HSE06 predicts that GaAl3BAs5 in #160 (remark: doubtful: it includes the strain energy of another functional's geometry) has an energy of formation of -0.35 eV/atom. r²SCAN predicts that diplatinum silicide (Pt2Si) in #139 has a computed band gap of 0.00 eV. r²SCAN+rVV10 predicts that Pb3HgTe4 in #123 has a density of states within about 0.2 eV of the Fermi level of 0.364 states/eV per atom. PBE+U gives NiZn3Mn8O16 in #115 a volume of 11.2 Å³/atom. OFR2 gives Nb4V2Mo3 in #164 (+2% equibiaxial strain in (0001)) a density of states within about 0.2 eV of the Fermi level of 1.060 states/eV per atom. HSE06 gives Sr2Pd4ZnGe3 in #115 a bulk modulus of 88 GPa. rMS-RPBEl predicts that Ba3SrGe2O6 in #164 has a computed smallest direct gap of 2.659 eV. SevenNet-0+D3(BJ) (machine-learned potential) gives Cs2PdF3Br in #38 a volume of 26.8 Å³/atom.